Simulation summary

crystal & symmetry & system & functional & remark & result \\
\hline
Mg₃Cd₂HgS₆ & #8 & Au-for-Cd substitution (site 2 of 2), 1 in 6 & TASK & - & total spin magnetic moment of the cell 1 μ_B; maximum local spin moment 0.291 μ_B \\
ScAl₂N₃ & #156 & neutral Sc vacancy defect (site 2 of 2), 48-atom cell & HSE06+SOC & doubtful & total spin magnetic moment of the cell 3 μ_B \\
CsAgO & #139 & neutral Ag vacancy defect, 36-atom cell & TASK & - & total spin magnetic moment of the cell 1.001 μ_B; maximum local spin moment 0.220 μ_B \\
B-Ta₂O₅ & - & Mn-for-Ta substitution, 1 in 8 & PBEsol+U & - & total spin magnetic moment of the cell 2 μ_B; maximum local spin moment 2.384 μ_B \\
CsCl-type ScIr & - & neutral Ir vacancy defect, 32-atom cell & LDA & doubtful & total spin magnetic moment of the cell 0.001 μ_B; maximum local spin moment 0.000 μ_B \\
Tl₂CuAsO₄ & #4 & neutral Tl vacancy defect (4-fold site), 32-atom cell & r²SCAN & - & total spin magnetic moment of the cell 1 μ_B; maximum local spin moment 0.223 μ_B \\
O1-NiO₂ & - & B-for-O substitution, 1 in 18 & HLE16 & - & total spin magnetic moment of the cell 0.999 μ_B; maximum local spin moment 0.475 μ_B \\
Sc₃CoZn₂ & #123 & neutral Sc vacancy defect (next to 4 Co, 6 Sc and 4 Zn), 24-atom cell & BEEF-vdW & doubtful & total spin magnetic moment of the cell 1.093 μ_B \\
ZnGeO3 & Pnma & Ag substituting for Ge, 1 in 8 & r2SCAN+D3(BJ) & - & total spin magnetic moment of the cell 1 μ_B; maximum local spin moment 0.324 μ_B \\
RbGaCr₂O₈ & #12 & Sr-for-Rb substitution, 1 in 4 & r²SCAN & - & total spin magnetic moment of the cell 1 μ_B; maximum local spin moment 0.332 μ_B \\
AgNCO & #63 & neutral N vacancy defect, 32-atom cell & rVV10 & doubtful: the cell isn't fully relaxed & total spin magnetic moment of the cell 0.811 μ_B; maximum local spin moment 0.098 μ_B \\
HfSn₃S₆Se₂ & #6 & neutral Se vacancy defect (site 2 of 2), 24-atom cell & optB86b-vdW & - & total spin magnetic moment of the cell 0.001 μ_B; maximum local spin moment 0.000 μ_B \\
Al₆C₃N₂ & #166 & Bi-for-Al substitution (next to 3 C), 1 in 18 & r²SCAN & doubtful: the moment doesn't fit the electron count, so bands are partly filled on this k-mesh & total spin magnetic moment of the cell 0.518 μ_B; maximum local spin moment 0.030 μ_B \\
In₂Al₄P₅Sb & #156 & neutral Cu interstitial, 36-atom cell & LDA & doubtful & total spin magnetic moment of the cell 0.001 μ_B; maximum local spin moment 0.000 μ_B \\
MoCoGa & #216 & Mn-for-Co substitution, 1 in 8 & r2SCAN+rVV10 & doubtful: the moment doesn't fit the electron count, so bands are partly filled on this k-mesh & total spin magnetic moment of the cell 0.887 μ_B; maximum local spin moment 1.119 μ_B \\
In2GeSiO7 & Cm & Pb substituting for In, 1 in 6 & LDA & - & total spin magnetic moment of the cell 0.926 μ_B; maximum local spin moment 0.230 μ_B \\
NbVO₅ & #129 & neutral vanadium vacancy defect, 28-atom cell & PBEsol & - & total spin magnetic moment of the cell 5 μ_B; maximum local spin moment 0.919 μ_B \\
GaAl₂N₂P & #1 & neutral Al vacancy defect (site 2 of 4), 24-atom cell & PBEsol & doubtful & total spin magnetic moment of the cell 0.500 μ_B; maximum local spin moment 0.214 μ_B \\
SnSi₅C₆ & #115 & neutral Sn vacancy defect, 48-atom cell & LDA & doubtful: the moment doesn't fit the electron count, so bands are partly filled on this k-mesh & total spin magnetic moment of the cell 0.998 μ_B; maximum local spin moment 0.091 μ_B \\
rock-salt PbSe & Fm-3m & Hf substituting for Pb, 3.7% Hf & r2SCAN-L & - & total spin magnetic moment of the cell 0.000 μ_B; maximum local spin moment 0.001 μ_B \\
Al₄N₃P & #6 & neutral F interstitial, 32-atom cell & r2SCAN+D3(BJ)-ATM & doubtful & total spin magnetic moment of the cell 0.333 μ_B; maximum local spin moment 0.062 μ_B \\
Mg₂Ga₁₀B₃N₃P₁₂ & #8 & far pair & r2SCAN+D4 & doubtful & total spin magnetic moment of the cell 0.498 μ_B; maximum local spin moment 0.058 μ_B \\
ScNi₅ & #191 & Al-for-Ni substitution (6-fold site), 10% Al & optB88-vdW+SOC & doubtful & total spin magnetic moment of the cell 0.229 μ_B \\
juangodoyite Na₂CuC₂O₆ & #14 & Li-for-Na substitution, 1 in 8 & r²SCAN & - & total spin magnetic moment of the cell 4 μ_B; maximum local spin moment 0.669 μ_B \\
KNaMg2Bi2 & P4mm & neutral Mg vacancy, 24-atom cell & HSE06 & doubtful & total spin magnetic moment of the cell 0.000 μ_B \\
Ni3Al & P63/mmc & neutral Al-on-Ni antisite, 24-atom cell & TM & doubtful & total spin magnetic moment of the cell 0.002 μ_B \\
In₇GaAs₅Sb₃ & #160 & neutral As self-interstitial, 48-atom cell & PBEsol & doubtful: it relaxed to a cell whose proportions differ from the given one's by over 8% & total spin magnetic moment of the cell 0.145 μ_B; maximum local spin moment 0.032 μ_B \\
L12 VPd₃ & - & Y-for-Pd substitution, 1 in 24 & LDA & doubtful & total spin magnetic moment of the cell 12.46 μ_B \\
FrCuCl₃ & #15 & Br-for-Cl substitution (5-fold site), 1 in 18 & PBEsol & - & total spin magnetic moment of the cell 6 μ_B; maximum local spin moment 0.510 μ_B \\
SiO2 & P212121 & Be substituting for Si (site 2 of 2), 6.25% Be & r²SCAN & - & total spin magnetic moment of the cell 2 μ_B; maximum local spin moment 0.392 μ_B \\
GaAl₇N₄P₄ & #8 & neutral N vacancy defect (site 1 of 4), 48-atom cell & PBEsol & doubtful: the moment doesn't fit the electron count, so bands are partly filled on this k-mesh & total spin magnetic moment of the cell 0.813 μ_B; maximum local spin moment 0.036 μ_B \\
CsH2I & Pmmn & Te substituting for I, 1 in 8 & rSCAN & - & total spin magnetic moment of the cell 1 μ_B; maximum local spin moment 0.442 μ_B \\